| formula | symmetry | system | method | vacancy-induced Δμ$_{tot}$ [μ_B] |
|---|---|---|---|---|
| Ga$_{4}$AlN$_{5}$ | I$\bar{4}$m2 | neutral V$_\text{N}$ | r2SCAN meta-GGA | 1 |
| KLi3Fe(C2O4)3 | R-3c | neutral Fe vacancy | r2SCAN+U | -2 |
| MgMnTi2O6 | R3 | neutral Ti vacancy | r2SCAN+U | 0.00 |
| CaPdCd$_{2}$ | Pnma | neutral V$_\text{Ca}$ | r2SCAN meta-GGA | 0.00 |
| Y$_{6}$Cu$_{2}$Ag | P$\bar{6}$2m | neutral V$_\text{Cu}$ | r2SCAN+rVV10 | 0.00 |
| Ca2ScSbO6 | P21/c | neutral Sb vacancy | r2SCAN+rVV10 | 1 |
| Cd$_{5}$ZnO$_{6}$ | C2/m | neutral V$_\text{Cd}$ | r2SCAN meta-GGA | 0.00 |
| Mg$_{2}$InSbO$_{6}$ | R3 | neutral V$_\text{O}$ | r2SCAN meta-GGA | 0.00 |
| FePt$_{4}$ | I4/m | neutral V$_\text{Fe}$ | r2SCAN meta-GGA | -2.82 |
| Ta$_{2}$NbC$_{3}$ | Immm | neutral V$_\text{C}$ | r2SCAN meta-GGA | 0.00 |
| Na$_{2}$AsS$_{3}$ | C2/m | neutral V$_\text{S}$ | r2SCAN meta-GGA | 0.00 |
| Ba$_{2}$MoN$_{3}$ | Cmce | neutral V$_\text{N}$ | r2SCAN meta-GGA | 0.00 |